DFT results

| Compound | Space group | System | Theory | Remark | Result | experiment |
|---|---|---|---|---|---|---|
| Ti6Co2AuC6 | Cmme | - | r²SCAN | the magnetic order is undecided | maximum local moment m<sub>max</sub> 1.67 Bohr magnetons; saturation magnetisation μ_0M_s 0.00 T; magnitude of the spin polarization at the Fermi level 0.00 %; energetic preference for ferromagnetism over the lowest-lying alternative ordering -2.6 meV per magnetic atom | - |
| tetragonal FeGa<sub>2</sub>Rh | I4/mmm, No. 139 | double counting: fixed, bands: r2scan, kelvin: 600 | r2SCAN+DMFT at 600 K with a fixed double counting, paramagnetic | - | charge gap of the paramagnetic DMFT solution 0.0 eV; largest long-lived local moment of the paramagnet along a single axis from dynamical mean-field theory 1.30 Bohr magnetons | - |
| orthorhombic AsCs<sub>4</sub>F<sub>15</sub>Mn<sub>3</sub> | Pmmn, No. 59 | - | r2SCAN+U | - | ΔH<sub>f</sub> -2.85 eV atom⁻¹ | - |
| hexagonal AlC<sub>2</sub>Fe<sub>2</sub>Ta | P6<sub>3</sub>/mmc, No. 194 | double counting: fixed, bands: r2scan, kelvin: 600 | r2SCAN+DMFT at 600 K with a fixed double counting | - | smaller of the magnetic-ion shares of the valence and conduction band edge states in DMFT, taken as 0 when no gap exists or a wide band sets it 0.00 % | - |
| triclinic Cu<sub>2</sub>O<sub>15</sub>V<sub>6</sub> | P-1, No. 2 | - | r²SCAN | - | crystal density 4.21 g cm⁻³; energy above the convex hull of competing phases -6 meV per atom; E<sub>coh</sub> 5.70 eV atom⁻¹; DOS at the Fermi level 0.16 per eV per atom | - |
| orthorhombic B<sub>4</sub>C | Cmc2<sub>1</sub>, No. 36 | - | r²SCAN | - | average volume per atom 7.2 Å^3/atom | - |
| monoclinic F<sub>5</sub>InPd | C2/c, No. 15 | - | r²SCAN | - | ΔH<sub>f</sub> -2.14 eV atom⁻¹ | - |
| monoclinic CoF<sub>7</sub>NiSc | P2<sub>1</sub>/c, No. 14 | - | r2SCAN+U | - | theoretical bandgap 3.98 eV | - |
| monoclinic CdCs<sub>3</sub>Se<sub>5</sub>V | C2/m, No. 12 | - | r²SCAN | - | total magnetic moment per atom 0.00 μ_B/atom | - |
| hexagonal F<sub>3</sub>La | P6<sub>3</sub>/m, No. 176 | - | DD-RSH-CAM with spin-orbit coupling | - | theoretical bandgap 13.52 eV | F3La (P-3c1): band gap = 9.7 eV |
| rhombohedral Hf<sub>3</sub>Te<sub>5</sub> | R-3m, No. 166 | - | r2SCAN+rVV10 | - | crystal density 8.31 g cm⁻³; energy above the convex hull of competing phases 111 meV per atom; E<sub>coh</sub> 4.90 eV atom⁻¹; DOS at the Fermi level 0.25 per eV per atom | - |
| Si2O3(CO3) | Pmn21 | - | r2SCAN+rVV10 | - | average volume per atom 12.3 Å^3/atom | - |
| orthorhombic O<sub>5</sub>SnZn<sub>3</sub> | Pmn2<sub>1</sub>, No. 31 | - | r2SCAN+rVV10 | - | average volume per atom 11.6 Å^3/atom | - |
| orthorhombic BeCr<sub>2</sub>N<sub>3</sub> | Cmc2<sub>1</sub>, No. 36 | - | GGA-PBEsol | - | theoretical bandgap 0.00 eV | - |
| rhombohedral CoCrLi<sub>2</sub>O<sub>4</sub> | R-3m, No. 166 | - | r2SCAN+U | - | theoretical direct band gap 2.47 eV | - |
| Li4HfF8 | Pnma | - | r²SCAN | - | bulk modulus B 70 GPa | - |